Calculated properties

Li₆WN₄ (lithium nitridotungstate) in No. 137 / DFT-r2SCAN / hole polaron binding energy (Fröhlich model) 171 meV / Fröhlich polaron binding energy Ep (electron) 165 meV
HfS₂ (hafnium disulphide) in No. 166 / DFT-r2SCAN / hole polaron binding energy (Fröhlich model) 65 meV / Fröhlich polaron binding energy Ep (electron) 49 meV
ZnSnAsP in I212121 / DFT-r2SCAN / hole polaron binding energy (Fröhlich model) 6 meV / Fröhlich polaron binding energy Ep (electron) 2 meV
CaTaO2N in Pmc21 / DFT-r2SCAN / hole polaron binding energy (Fröhlich model) 228 meV / Fröhlich polaron binding energy Ep (electron) 139 meV
ordered Hg₀.₁₂₅Cd₀.₈₇₅Te in No. 216 / DFT-r2SCAN / hole polaron binding energy (Fröhlich model) 13 meV / Fröhlich polaron binding energy Ep (electron) 5 meV
chalcopyrite silver aluminum diselenide / DFT-r2SCAN / hole polaron binding energy (Fröhlich model) 28 meV / Fröhlich polaron binding energy Ep (electron) 13 meV
Mg₂InNbO₆ in No. 146 / DFT-r2SCAN / hole polaron binding energy (Fröhlich model) 297 meV / Fröhlich polaron binding energy Ep (electron) 222 meV
baddeleyite-type hafnium dioxide / DFT-r2SCAN / hole polaron binding energy (Fröhlich model) 295 meV / Fröhlich polaron binding energy Ep (electron) 220 meV
1T-zirconium(IV) sulfide / DFT-r2SCAN / hole polaron binding energy (Fröhlich model) 69 meV / Fröhlich polaron binding energy Ep (electron) 56 meV
ordered GaSb₀.₁₂₅As₀.₈₇₅ in No. 216 / DFT-r2SCAN / hole polaron binding energy (Fröhlich model) 4 meV / Fröhlich polaron binding energy Ep (electron) 2 meV
4H-SiC in P63mc / DFT-r2SCAN / hole polaron binding energy (Fröhlich model) 74 meV / Fröhlich polaron binding energy Ep (electron) 40 meV
ordered Ga₀.₂₅Al₀.₇₅As in No. 215 / DFT-r2SCAN / hole polaron binding energy (Fröhlich model) 12 meV / Fröhlich polaron binding energy Ep (electron) 6 meV
orthorhombic AIS / DFT-r2SCAN / hole polaron binding energy (Fröhlich model) 33 meV / Fröhlich polaron binding energy Ep (electron) 13 meV
Ag₂CdSiS₄ in No. 121 / DFT-r2SCAN / hole polaron binding energy (Fröhlich model) 46 meV / Fröhlich polaron binding energy Ep (electron) 19 meV
MgBe₂Se₃ in No. 9 / DFT-r2SCAN / hole polaron binding energy (Fröhlich model) 53 meV / Fröhlich polaron binding energy Ep (electron) 35 meV
In₆WO₁₂ in No. 148 / DFT-r2SCAN / hole polaron binding energy (Fröhlich model) 539 meV / Fröhlich polaron binding energy Ep (electron) 85 meV
ordered In₀.₅Al₀.₅N in No. 33 / DFT-r2SCAN / hole polaron binding energy (Fröhlich model) 121 meV / Fröhlich polaron binding energy Ep (electron) 43 meV
Sr2ZnS3 in Pnma / DFT-r2SCAN / hole polaron binding energy (Fröhlich model) 92 meV / Fröhlich polaron binding energy Ep (electron) 60 meV
Hf2TiO6 in P42/mnm / DFT-r2SCAN / hole polaron binding energy (Fröhlich model) 265 meV / Fröhlich polaron binding energy Ep (electron) 411 meV
Ge(TeO3)2 in P21/c / DFT-r2SCAN / hole polaron binding energy (Fröhlich model) 245 meV / Fröhlich polaron binding energy Ep (electron) 203 meV
MgHfO3 in R3c / DFT-r2SCAN / hole polaron binding energy (Fröhlich model) 403 meV / Fröhlich polaron binding energy Ep (electron) 186 meV
GaAl3N4 in Cm / DFT-r2SCAN / hole polaron binding energy (Fröhlich model) 174 meV / Fröhlich polaron binding energy Ep (electron) 69 meV
Ta₃N₅ (tantalum(V) nitride) in No. 63 / DFT-r2SCAN / hole polaron binding energy (Fröhlich model) 69 meV / Fröhlich polaron binding energy Ep (electron) 71 meV
In4AsP3 in Amm2 / DFT-r2SCAN / hole polaron binding energy (Fröhlich model) 10 meV / Fröhlich polaron binding energy Ep (electron) 4 meV